At the rev-vdW-DF2 level, CH3C(O)NCH on the (111) surface of rhodium (remark: some starts fell apart, so it may be short-lived) shows a net Bader charge on the adsorbate of -0.48 e, a work function change on adsorption (one adsorbate per 1.01 nm²) of -1.10 eV and a highest harmonic wavenumber of the adsorbate of 3069 cm-1.

At the HSE06-D3//r2SCAN+rVV10 level, HF adsorbate on a clean NiO(100) substrate (coverage 0.73 per nm², reacted: split into F (on Ni) and H (on O), 1 F-H bond opened) (remark: not checked against measurements; no Hubbard U; other products may be lower) shows a reactive adsorption energy from the gas (negative if exothermic) of -0.66 eV.

At the PBE0-D3(BJ)/SMD//B3LYP-D4 with 12 explicit outer waters level, the aqueous acid–base equilibrium [Ag(OH)(H2O)] ⇌ H⁺ + [Ag(OH)2]⁻ (remark: the same calculation in ωB97M-V/SMD missed its lab check; the method's mean absolute error on like measurements is 2.2 log units) shows a pKa at 25 °C of 9.8.

According to HISS, Mg substituting for Zn, with H added, near the a-HfO2/a-InGaZn4O7 interface (in the amorphous InGaZn4O7, 2.3 Å away from interface 1) (remark: one site in one model; not checked against measurements) has a binding energy (positive if bound) relative to a free H atom (Fermi level at the VBM of amorphous InGaZn4O7) of 6.25 eV, a binding energy (positive if bound) relative to a free H atom (Fermi level at mid-gap of amorphous InGaZn4O7) of 4.55 eV and a binding energy (positive if bound) relative to a free H atom (Fermi level at the CBM of amorphous InGaZn4O7) of 2.85 eV.

At the ωB97X-D3(BJ) level, gaseous CoCl(CO)3⁺ (quartet, cation of: tricarbonylchlorocobalt) (remark: a ground state's spin is unsure) shows a Hirshfeld charge on the Co atom of 0.36 e, a Hirshfeld charge on the Cl atom of -0.14 e, a Hirshfeld charge on each carbonyl ligand of 0.26 e, a Hirshfeld spin population on the Co atom of 2.54, a Hirshfeld spin population on the Cl atom of 0.29 and a Hirshfeld spin population on each carbonyl ligand of 0.05.

According to DFT (PBEsol), the 8-formula-unit CaTiO3 perovskite supercell with 6 Zr substituted for Ti (one SQS supercell relaxed to zero stress, P21 symmetry, pseudocubic a ≤ b ≤ c) (remark: not checked against measurements; the cell is polar, so this may be a frozen ferroelectric's response; includes local shifts around the defects) has an ionic polarization from formal charges of 6.1 μC/cm².

At the r2SCAN+rVV10 with HSE06 band edges level, a zinc interstitial defect in 2H-molybdenum ditelluride (under the most favourable growth conditions for the dopant, Δμ_Zn = -0.71 eV relative to the elemental phase) (remark: a lower state may be missing; not checked against measurements) shows a formation energy with Fermi level at valence band top (charge +2) of 0.97 eV, a formation energy with Fermi level at valence band top (charge +1) of 1.46 eV, a formation energy with Fermi level at valence band top (charge 0) of 2.36 eV and a formation energy with Fermi level in mid gap of 2.06 eV.

According to r2SCAN+rVV10, benzaldehyde adsorbed on pristine TiN(100) (supercell area of 1.16 nm²) (remark: not checked against measurements) has a molecular adsorption energy (negative if bound) of -2.34 eV.

At the harmonic transition-state theory on rev-vdW-DF2 level, cyclo[C(CH2CH3)CH2CH2CH2CH2]* ⟶ cyclo[C(CH2CH3)CH2CH2CH2CH]* + H* on NiSi2(111) with Si termination (remark: this method missed its lab check on barriers) shows a log10 of the forward rate constant in s⁻¹ (200 °C) of -0.5, a log10 of the forward rate constant in s⁻¹ (300 °C) of 2.0, a log10 of the forward rate constant in s⁻¹ (400 °C) of 3.7 and a log10 of the backward rate constant in s⁻¹ (300 °C, per site at unit coverages) of 4.3.

According to PBEsol on r2SCAN geometries, an excess Ru atom in non-crystalline AlN (total charge +1, sample mean over the set of cells) (remark: not checked against measurements; a learned potential made the glass) has a barrier to migrate 10 Å from its lowest site of 3.08 eV.

At the CCSD(T)//ωB97X-D3(BJ) level, the unimolecular decomposition of ReOBr(g) to ReBr(g) and O(g) (remark: not checked against measurements; some of this molecule's thresholds have a large triples correction; includes a large, rough spin-orbit shift; a ground state's spin is unsure) shows a bond dissociation energy at 0 K of 6.64 eV.

At the PBE0-D3(BJ) level, the gas-phase reaction GeH3(OtBu) → GeH2 + tBuOH shows a magnitude of the transition state's imaginary frequency of 1514 cm-1, a Ge-H distance in the transition state (breaking bond) of 1.623 Å, a Ge-O distance in the transition state (breaking bond) of 1.983 Å and a O-H distance in the transition state (forming bond) of 1.367 Å.

At the rev-vdW-DF2 level, As filling a single Rh vacancy 0.5 Å beneath the MnP-type RhSi(011) surface with Si termination (lattice constants ordered b < a < c, arsenic displaced from the site upon relaxation) (remark: metastable, as the impurity lies lower away from the site) shows a height of As above the clean surface's top atoms of 0.87 Å, a displacement of As from the lattice site of 1.63 Å, a distance from As to the nearest Si of 2.43 Å, a distance from As to the nearest Rh of 2.51 Å, a Bader charge of As of -0.34 e and a largest displacement of a host atom of 0.91 Å.

At the r2SCAN on PBEsol geometries level, random substitution of aluminum by titanium in TiAl (titanium aluminide) (space group P4/mmm, No. 123) (Al-site fraction 24%, overall site fraction 11.8/100) shows a rough share of the projected density of states at the Fermi level (on Ti) of 99 % and a rough share of the projected density of states at the Fermi level (on Al) of 1 %.

According to RPBE//rev-vdW-DF2, the reaction CH2N* → HCN* + H* on Ru(0001) (remark: not checked against measurements) has a reaction energy (each species adsorbed separately) of 0.23 eV.

According to DFT (PBEsol), the vanadium–rhodium interface formed by joining the bcc V(110) and fcc Rh(111) surfaces (bottom-to-top order, ≤2.5% strain, close-packed directions aligned) (remark: the same calculation in r2SCAN missed its lab check; an idealized interface) has a work of adhesion (between the lower V and the upper Rh) of 6.07 J/m².

According to DFT (r2SCAN), Cl at the coincidence interface of Rh(111) with Ti(0001) (one solute atom per 1.00 nm², matched at 16:13 surface cells, rotated by 13.9°, Ti strained by 1.6% and 1.6%) (remark: not checked against measurements; an idealized interface, with no sites tried inside the Ti; a lower, rearranged form isn't counted; the conductor would break within itself first) has a free-surface segregation energy from a substitutional site in bulk Rh (negative if bound) (solute on the Rh fracture surface) of -5.00 eV.

At the CCSD(T)//PBE0-D3(BJ) level, the gas-phase reaction GaH2(OtBu) → GaH + tBuOH (remark: not checked against measurements) shows a reaction enthalpy at 298 K of 123.7 kJ/mol.

According to DFT (r2SCAN), an H atom (neighbours Ga at 1.68 Å (which has 3 O), Zn at 1.73 Å (3 O); nearest O at 2.79 and 2.85 Å) at an O vacancy holding one H (charge +1; as H on metal; the missing O was bonded to 1 Ga and 2 Zn; nearest metals Ga at 1.7 Å, Zn at 1.9 Å, Zn at 2.9 Å, Ga at 3.4 Å and Zn at 3.4 Å) in a-InGaZnO (In:Ga:Zn = 1:1:4) (remark: such values missed their lab check, which had only other elements; a learned potential made the glass) has a quadrupole coupling C_Q of ²H of 0.063 MHz and a field-gradient asymmetry η of 0.36.

According to r2SCAN+rVV10, AlCl3 adsorbed on Si(100)-(2×1), with one Cl on each dimer atom (coverage 0.85 per nm², intact) has a net Bader charge on the adsorbate of 0.00 e and a vacuum level shift on adsorption of 0.72 eV.

At the LC-ωPBE-D3(BJ)/SMD//B3LYP-D4 level, acid hydrolysis of the Si–Cl bond in Si(OH)3-Cl by aqueous H3O⁺ (associative attack at 1 molar etchant, with 3 more water molecules included explicitly) (remark: this method missed its lab check; the change with temperature is unreliable; probably too high, as the hydronium must stay beside the bond) shows a log10 of the Eyring rate per bond in s⁻¹ (80 °C, 1 mol/L of etchant) of 0.7 and a log10 of the Eyring rate per bond in s⁻¹ (160 °C, 1 mol/L of etchant) of 1.0.

At the ωB97M-V//PBE0-D3(BJ) level, the gas-phase reaction N(CH3)3 → CH3N(CH2)CH3 + H (remark: not checked against measurements) shows a reaction enthalpy at 298 K of 382.5 kJ/mol.

According to LAK on r2SCAN geometries, a Ga atom (bonded to 4 O; to 5 O without the defect; 2.30 Å from the defect) at interstitial H (charge +1; as a hydroxyl; nearest metals Ga at 2.3 Å, Ga at 2.4 Å, Ga at 2.5 Å, Ga at 2.5 Å and Ga at 3.1 Å) in Ga-Zn-O in the amorphous phase (Ga:Zn at. ratio 5:1) (remark: such values missed their lab check; a learned potential made the glass) has a quadrupole coupling C_Q of ⁷¹Ga of -20.3 MHz.

According to PBE0-D3(BJ)//ωB97X-D3(BJ), the gas-phase ion-pair formation e⁻ + SiMe3(nPr) → SiMe3⁺ + nPr⁻ + e⁻ (remark: not checked against measurements) has a thermochemical threshold energy at 0 K of 10.03 eV.

According to ωB97M-V/C-PCM//B3LYP-D4, the Hf(OH)3-NHHf(OH)3 + HF reaction in water (Hf–N cleavage, cluster model of an oxidized Hf nitride surface) (3 added explicit waters, c(etchant) = 1 mol/L, via initial addition of the new group to the metal) (remark: this method missed its lab check; rough, as its top isn't a saddle; the metal has fewer neighbors than in many solids, so may react far more easily than its film; the metal may hold too few waters; ωB97M-V's barriers on metals are below measured ones; forms with a further bridge, which can be much lower, were left out) has a Gibbs energy barrier at 25 °C (largest rise from the reactants or any minimum reached first) of 50.7 kJ/mol and a log10 of the Eyring rate per bond in s⁻¹ (25 °C, 1 mol/L of etchant) of 3.9.

According to r2SCAN + T-matrix and Boltzmann transport, fluorine on the nitrogen site in BN (boron nitride) (space group F-43m, No. 216) (charge +2, defect conc. 1E20 cm-3, w/o free-carrier scattering) (remark: this method missed its lab check on dopants that give free carriers; the defect's scattering is probably a little low) has a reduction of the lattice thermal conductivity at 300 K of 48 % and an added thermal resistivity at 300 K of 1.1 m K/kW.

According to DFT (PBEsol), an isolated Al adatom at an In-alloyed B-type step edge on Al(111) (In in alternate edge sites) (remark: the same calculation in r2SCAN+rVV10 missed its lab check on metal adatoms; the adatom is metastable, as it's lower once it enters or rearranges the surface; the added element's arrangement is assumed) has an adsorption energy at the step's foot, from the free atom (negative if bound) of -3.420 eV.

According to hybrid DFT (HSE06), near-interface oxygen vacancy in a-Al2O3/a-InGa3Zn2O8 (a-InGa3Zn2O8 side, 5.0 Å from interface 1, local coordination 2 Ga + 2 Zn) (remark: one site in one model; the glass itself may hold the carrier; includes a wider rearrangement of the stack; not converged with the cell's size; a lower structure may be missing; this method missed its lab check; includes rebonding) has a mass-weighted displacement ΔQ between the charge states (+2/0) of 15.0 amu^½ Å.

At the DFT (r2SCAN) level, an In atom (bonded to 5 O at 2.10 to 2.17 Å) in a-InGaZnO (In:Ga:Zn = 5:1:3) (sample 2, generated by quenching, no defect introduced) (remark: such values missed their lab check, which had only other elements; a learned potential made the glass) shows a quadrupole coupling C_Q of ¹¹⁵In of 276 MHz and a field-gradient asymmetry η of 0.28.

According to r2SCAN+rVV10, HF on hydroxyl-covered wurtzite ZnO (10-10) with μ1-OH, bridging OH and H2O densities of 3.0, 3.0 and 3.0 nm⁻², respectively (associative (non-dissociative) adsorption at 0.75 nm⁻²) (remark: at best metastable, as a reacted form is lower in r2SCAN+rVV10) has a net Bader charge on the adsorbate of -0.08 e and a vacuum level shift on adsorption of 0.44 eV.

At the B2GP-PLYP-D3(BJ)//ωB97X-D3(BJ) level, the gas-phase dissociative ionization e⁻ + GeMe3(NC4H8) → GeMe2(NC4H8)⁺ + CH3 + 2 e⁻ (ligand: pyrrolidino) (remark: not checked against measurements) shows a thermochemical threshold energy at 0 K of 8.76 eV.

According to r2SCAN on r2SCAN+rVV10 geometries, the reaction Si-O + NH3 → Si-NH2 + H-O of one molecule with one Si-O bond in amorphous silicon oxycarbide with 9% C and no H (modelled as Si42C10O64) (mean over 3 typical bonds) (remark: barely checked against measurements; the glass is a bond-switching model; probably about 0.2 eV too low, to judge by coupled cluster on molecules; at some sites the attacked bond doesn't fully break; at some sites it includes the molecule's move from another atom, where it may react more easily) has an activation barrier (from the molecule's lowest state beside the bond) of 2.06 eV.